DFT results

gaseous TeF4⁻, doublet, anion of: tellurium tetrafluoride / ωB97X-D3(BJ) / r(Te-F) (center to ligand): 2.017 Å / θ_min(F–Te–F): 89 degrees / largest ∠F–Te–F: 165 degrees
gaseous TeFCl / PBE0-D3(BJ) / Te-F bond length (central atom to ligand): 1.899 Å / Te-Cl bond length (central atom to ligand): 2.306 Å / intrinsic atomic orbital charge on the central Te: 0.84 e / Bader charge of the central Te atom: 1.11 e